{"compound": "hexagonal NdAgPb", "space_group": "P6_3mc, #186", "method": "r2SCAN", "wavelength of the reflectance dip [nm]": 450, "R at the reflectance dip [%]": 47}
{"compound": "Ca2Ag3ZnSn4", "space_group": "P-4m2", "method": "r2SCAN", "wavelength of the reflectance dip [nm]": 560, "R at the reflectance dip [%]": 48}
{"compound": "tetragonal La2RuSe", "space_group": "P4mm, #99", "method": "r2SCAN+rVV10", "wavelength of the reflectance dip [nm]": 460, "R at the reflectance dip [%]": 28}
{"compound": "Y3Ir2In3", "space_group": "P-62m", "method": "r2SCAN", "wavelength of the reflectance dip [nm]": 420, "R at the reflectance dip [%]": 44}